First-principles data

[transition-state theory on rev-vdW-DF2//r²SCAN+rVV10] bare tungsten(110), reaction APTES → C9H22NO3Si* + H* (by C-H scission; APTES = (3-aminopropyl)triethoxysilane), surface cell area 1.13 nm², p = 10 Pa (remark: this method missed its lab check on sticking probabilities; with estimated vibrations): log₁₀ of the net reaction rate per surface site (s⁻¹) at 150 °C, side reactions ignored = 4.2, log₁₀ of the net reaction rate per surface site (s⁻¹) at 250 °C, side reactions ignored = 4.2, log₁₀ of the net reaction rate per surface site (s⁻¹) at 350 °C, side reactions ignored = 4.2, log₁₀ of the net reaction rate per surface site (s⁻¹) at 450 °C, side reactions ignored = 4.1
[LAK on r²SCAN geometries] low-density amorphous InGaZnO4 (4.75 g/cm³), In atom (bonded to 5 O at 2.06 to 2.25 Å), quenched sample no. 3, free of defects (remark: such values missed their lab check, which had only other elements; a learned potential made the glass): QCC C_Q for In-115 = 303 MHz
[r²SCAN+rVV10] Ru(0001) surface with a 1/4 ML p(2×2) oxygen adlayer in hcp hollow sites, surface Ru atom (bonded to 9 Ru, and to N of the adsorbate; 0.9 Å below the adsorbate-free surface's top heavy atom) beside intact adsorbed NO, adsorbate coverage of 0.99 per nm²: smallest bond length d(Ru–Ru) = 2.72 Å, length of the longest ruthenium–ruthenium bond = 2.79 Å, d(Ru–N_ads) = 1.75 Å
[scalar-relativistic r²SCAN] isolated neutral Na–Mo atom pair, for the lowest-energy unrestricted determinant found: ⟨S**2⟩ at r = 1.8 Å = 8.96, ⟨S**2⟩ at r = 2 Å = 8.99, ⟨S**2⟩ at r = 2.2 Å = 9.01, ⟨S**2⟩ at r = 2.4 Å = 9.04, ⟨S**2⟩ at r = 2.6 Å = 9.07
[DD-PBE0 on HSE06 geometries] 4H-SiC (P6_3mc), defect pair of Cl incorporated on the C sublattice and a Si vacancy defect, 4H polytype, charge +2, spin 3/2, on the hexagonal site of Si and the quasi-cubic site of C, about Cs symmetry, nucleus: Cl with 3 Si at 2.29 to 2.34 Å, part of the defect, 3.04 Å from the atom with the most spin (remark: a state with opposed spins is lower; the ground state is unsure): ³⁵Cl NQCC = 12.1 MHz, Voronoi atomic spin population ρ = 0.064 electrons
[r²SCAN+rVV10] amorphous Al2O3 with a surface OH density of 7.2 nm⁻², gain peak (mostly the antisymmetric C-H stretch of CH3 bonded to Si) in the infrared difference spectrum (after less before, reacting groups only, field normal to the surface, 20 cm-1 line width) of the step O-H* + SiMe3(NMe2) → O-SiMe3* + HNMe2, 1.1 nm² supercell (remark: such values missed their lab check in r2SCAN+rVV10; one small patch, and a learned potential made the glass; the product may have lower forms): harmonic frequency ω = 3088 cm⁻¹
[PBE0-D3(BJ)/SMD//B3LYP-D4] H3PO4-mediated hydrolytic B-O cleavage of B(OH)2-OSi(OH)3 (a cluster representing borosilicate glass) in water, 1 M etchant, 3 more waters treated explicitly, associative channel (remark: this method missed its lab check): Gibbs energy change ΔG for forming the prereaction complex from the separated reactants at 25 °C = 12.3 kJ mol⁻¹, free energy of the B–O bond-forming transition state TS1 relative to the isolated reactants at 25 °C = 41.9 kJ mol⁻¹, G(first intermediate, adduct) − G(separated reactants) at 25 °C = 35.7 kJ mol⁻¹, Gibbs energy ΔG of the 2nd intermediate (addition complex) relative to the infinitely separated reactants at 25 °C = 48.7 kJ mol⁻¹, free energy of the product complex with respect to the isolated reactants at 25 °C = 21.1 kJ mol⁻¹
[RPBE on rescaled r²SCAN geometries] CoAl (Pm-3m), Cl trapped at a vacancy of Al (remark: not checked against measurements; run without spin, though r2SCAN would give the crystal moments; the small cell strains the interstitial, raising its energy): log10 of the vacancy concentration per host atom required to trap 50% of the Cl at 100 °C = -65.6, log10 of the vacancy concentration per host atom required to trap 50% of the Cl at 400 °C = -36.7, log10 of the vacancy concentration per host atom required to trap 50% of the Cl at 800 °C = -23.3
[optB88-vdW//rev-vdW-DF2] reaction OH* → H* + O* on Mo/N-terminated β-Mo2N(001) (remark: not checked against measurements): reaction energy at infinite separation of the adsorbed species = -0.33 eV
[ωB97X-D3(BJ)] gaseous CrI2⁺, sextet, rearranged, cation of: chromium diiodide: ZPE = 0.039 eV
[r²SCAN+rVV10] SiPh(OMe)3 adsorbed on amorphous SiO2 with 4.1 F per nm², molecular adsorbate, areal density 0.69 nm⁻² (remark: not checked against measurements; one small patch, and a learned potential made the glass; the surface is metastable, as it has a lower form): adsorption energy, defined as E(adsorbate/surface) − E(surface) − E(free adsorbate) = -0.89 eV
[LAK on r²SCAN geometries] amorphous In-Zn oxide (In:Zn = 1:1), In atom (bonded to 5 O at 2.07 to 2.29 Å), defect-free, quenched sample 1 (remark: such values missed their lab check, which had only other elements; a learned potential made the glass): QCC C_Q for In-115 = -228 MHz
[transition-state theory on r²SCAN+rVV10] β-Si3N4(0001) with 6.0 OH and 6.0 NH per nm², carrying the product of O-H* + MoO2Br2 → O-MoO2Br* + HBr, reaction MoO2Br* + H2 → MoHO2* + HBr, surface cell area 1.50 nm², p = 10 Pa (remark: not checked against measurements; the reference surface relaxed to a lower form; the slab has a lower form): log₁₀ of the net reaction rate per surface site (s⁻¹) at 150 °C, side reactions ignored = -13.7, log₁₀ of the net reaction rate per surface site (s⁻¹) at 250 °C, side reactions ignored = -10.7, log₁₀ of the net reaction rate per surface site (s⁻¹) at 350 °C, side reactions ignored = -8.6, log₁₀ of the net reaction rate per surface site (s⁻¹) at 450 °C, side reactions ignored = -7.1
[PBE0-D3(BJ)//ωB97X-D3(BJ)] silyl-transfer reaction Ta(CH3)3Cl2 + SiH4 → Ta(SiH3)(CH3)3Cl + HCl in the gas phase (remark: not checked against measurements): molar reaction enthalpy ΔrH at T = 298 K = 169.8 kJ mol⁻¹
[r²SCAN+rVV10] clean Si(001)-2×1, band of the torsion of SiH2 bonded to Si (mixed with the motion of the slab's own bonds; the lower in wavenumber of 2 such; one mode per cell) at the reacting site after the step Si2H6(g) → Si2H5* + H* (at the two atoms of one dimer (bare Si and bare Ge)), 2.4 nm² cell (remark: the product may have lower forms; less sure, as it couples to atoms that were held): contrib. of named motion to band = 31 %
[transition-state theory on HSE06-D3(BJ)//r²SCAN+rVV10] amorphous Ta2O5 with 4.7 OH per nm², ethanol adsorbed, 1.27 nm² cell, gas at 10 Pa (remark: not checked against measurements; one patch of a glass that a learned potential made; the slab has a lower form): base-10 logarithm of the equilibrium fractional coverage of the intact adsorbate at 250 °C, without reactions = -2.7